[r2SCAN+U] Mg2NiO3 in Immm, at T = 600 K: frequency at 50% cumulative lattice thermal conductivity = 99 1/cm, frequency at 90% cumulative lattice thermal conductivity = 338 1/cm
[r2SCAN+rVV10] Rb2YBiSe4 in P2/m: rms displacement of Rb along the a axis at 298 K = 0.137 Å, Rb rms displacement from equilibrium along b, ⟨u_b²⟩^(1/2), at 298 K = 0.135 Å, rms thermal displacement of Rb atoms parallel to c at 298 K = 0.122 Å, rms displacement of Y along the a axis at 298 K = 0.097 Å, Y rms displacement from equilibrium along b, ⟨u_b²⟩^(1/2), at 298 K = 0.092 Å, rms thermal displacement of Y atoms parallel to c at 298 K = 0.102 Å
[r2SCAN] Lu2MoO6 in I-42m: high-frequency dielectric constant = 4.00, lattice contribution to the static dielectric constant = 7.67, RI = 2.00, optical anisotropy Δn = 0.024, normal-incidence reflectivity from ε∞ = 0.111, electronic polarizability αe = 14.5 Å³ per formula unit
[HSE06+SOC] RuPS in P21/c, electrons as charge carriers: maximum PF/τ at 300 K = 11 ×10¹⁰ W/(m K² s), maximum PF/τ at 600 K = 31 ×10¹⁰ W/(m K² s), maximum PF/τ at 900 K = 50 ×10¹⁰ W/(m K² s)
[r2SCAN+U and HSE06] Bi2MnInO6 in P1: largest thickness-shear coupling k² = 26.5 %, largest effective e31 of a substrate-clamped film = 3.22 C/m2, largest piezoelectric energy harvesting (PEH) figure of merit = 18.1 GPa
[r2SCAN+rVV10 and r2SCAN] Y3Au3Bi4 in I-43d (remark: signs depend on the cell's orientation): e14 component of the piezoelectric stress tensor = -0.78 C/m2
[r2SCAN] Na2Li(NH2)3 in P42/m (remark: without LO-TO splitting): highest Γ-point phonon frequency = 3499 1/cm
[r2SCAN and r2SCAN+rVV10] MgGaAlTe2Se2 in C2: refractive index for light polarized at θ = 68° from z and φ = 0° from x = 2.485, refractive index for light polarized at θ = 22° from z and φ = 180° from x = 2.520, n (E ∥ b) = 2.525
[r2SCAN] half-Heusler ScPdSb, at T = 300 K: phonon thermal conductivity (κph) = 13 W/(m K), isotopically pure lattice thermal conductivity = 14 W/(m K), κph with boundary scattering for 100 nm grains = 7.5 W/(m K), lattice contribution to the thermal diffusivity = 7.1 mm²/s, constant-volume heat capacity = 1.85 MJ/(m³ K), heat-capacity-weighted anharmonic linewidth (% of frequency) = 0.47
[r2SCAN+SOC] RbOH·H2O in Cmc21, electrons as charge carriers: maximum PF/τ at 300 K = 2.8 ×10¹⁰ W/(m K² s), maximum PF/τ at 600 K = 7.8 ×10¹⁰ W/(m K² s), maximum PF/τ at 900 K = 14 ×10¹⁰ W/(m K² s)
[r2SCAN] LiNbO3-type zinc metastannate: refractive index for light polarized perpendicular to the c axis = 2.091, nc = 2.057
[r2SCAN+SOC] Ca2InVO6 in P21/c, electrons as charge carriers: thermoelectric power (TEP) at 300 K with doping of 1e+18 per cubic centimetre = -659 μV K⁻¹, thermoelectric power (TEP) at 300 K with doping of 1e+19 per cubic centimetre = -462 μV K⁻¹, thermoelectric power (TEP) at 300 K with doping of 1e+20 per cubic centimetre = -276 μV K⁻¹, thermoelectric power (TEP) at 300 K with doping of 1e+21 per cubic centimetre = -137 μV K⁻¹
[r2SCAN] β-tungsten diphosphide, 2p core orbital of phosphorus, reference: CoP, in space group 62: XPS binding energy referenced to EF = 129.09 eV, core-level shift (CLS) = -0.41 eV, initial-state core-level shift = -0.66 eV, final-state contribution to the core-level shift = 0.24 eV
[r2SCAN+rVV10] CuPt-ordered InGaAs2 in R3m, at 300 K: lattice contribution to the thermal conductivity parallel to a = 20 W/(m K), lattice thermal conductivity along [010] = 20 W/(m K), c-axis phonon thermal conductivity kph = 18 W/(m K) [expt.: In0.5Ga0.5As (alloy, F-43m): thermal conductivity = 0.05 W/(cm K) (polycrystal, lattice part, minimum of the alloy series)]
[r2SCAN+SOC] CaAgSeF in P4/nmm, free holes: maximum PF/τ at 300 K with a Seebeck coefficient of at least 100 μV/K in magnitude = 15 ×10¹⁰ W/(m K² s)
[r2SCAN+SOC] Cu2HgSnTe2S2 in C2, holes (remark: The undoped crystal's own electrons and holes change the coefficient by 10 μV/K or more up to 10¹⁹ per cm³ at 300 K, up to 10²⁰ at 600 K and up to 10²⁰ at 900 K, and the second set's often at heavier doping and lower temperature too. Those values, of which some even have their sign reversed, hang on the gap, and on giving electrons and holes the same relaxation time. r2SCAN usually makes a gap too narrow. HSE06 gives these bands a gap of 0.51 eV): maximum PF/τ at 300 K with a Seebeck coefficient of at least 100 μV/K in magnitude = 7.9 ×10¹⁰ W/(m K² s)
[r2SCAN+rVV10] MnP2S6 in C2: mean force-constant self-term for Mn = 184 N/m, mean force-constant self-term for P = 374 N/m, mean force-constant self-term for S = 150 N/m
[r2SCAN] antifluorite K2O in Fm-3m: mean force-constant self-term for K = 47 N/m, mean force-constant self-term for O = 53 N/m
[r2SCAN] ZrNiBC in P4/nmm: Tc (μ* = 0.10) = 7.0 K, Tc (μ* = 0.16) = 2.8 K
[r2SCAN and r2SCAN+rVV10] AgScTe2 in R3m (remark: signs depend on the cell's orientation): r33^el = 1.54 pm/V, r22^el = -0.45 pm/V, r13^el = 0.54 pm/V, r51^el = 0.60 pm/V
[r2SCAN] BaCa2Zr2O7 in Imm2: Ba-projected mean phonon frequency = 80 1/cm, Ca-projected mean phonon frequency = 263 1/cm, Zr-projected mean phonon frequency = 211 1/cm, O-projected mean phonon frequency = 376 1/cm
[r2SCAN+SOC] MoN2 (molybdenum dinitride) in P63/mmc, free holes (remark: The undoped crystal's own electrons and holes change the coefficient by 10 μV/K or more up to 10¹⁸ per cm³ at 900 K, and the second set's often at heavier doping and lower temperature too. Those values hang on the gap, and on giving electrons and holes the same relaxation time. r2SCAN usually makes a gap too narrow. HSE06 gives these bands a gap of 1.50 eV): maximum PF/τ at 300 K with a Seebeck coefficient of at least 100 μV/K in magnitude = 9.6 ×10¹⁰ W/(m K² s)
[HSE06+SOC] ordered CdTe0.5S0.5 in R3m, electrons as charge carriers: thermoelectric power (TEP) at 300 K with doping of 1e+18 per cubic centimetre = -240 μV K⁻¹, thermoelectric power (TEP) at 300 K with doping of 1e+19 per cubic centimetre = -87 μV K⁻¹, thermoelectric power (TEP) at 300 K with doping of 1e+20 per cubic centimetre = -26 μV K⁻¹
[r2SCAN+SOC] BeZnSn2As4 in I-42m, free holes (remark: The undoped crystal's own electrons and holes change the coefficient by 10 μV/K or more up to 10¹⁸ per cm³ at 600 K and up to 10¹⁹ at 900 K, and the second set's often at heavier doping and lower temperature too. Those values, of which some even have their sign reversed, hang on the gap, and on giving electrons and holes the same relaxation time. r2SCAN usually makes a gap too narrow. HSE06 gives these bands a gap of 0.73 eV): thermoelectric power (TEP) at 600 K with doping of 1e+18 per cubic centimetre = 307 μV K⁻¹, thermoelectric power (TEP) at 600 K with doping of 1e+19 per cubic centimetre = 317 μV K⁻¹, thermoelectric power (TEP) at 600 K with doping of 1e+20 per cubic centimetre = 171 μV K⁻¹, thermoelectric power (TEP) at 600 K with doping of 1e+21 per cubic centimetre = 75 μV K⁻¹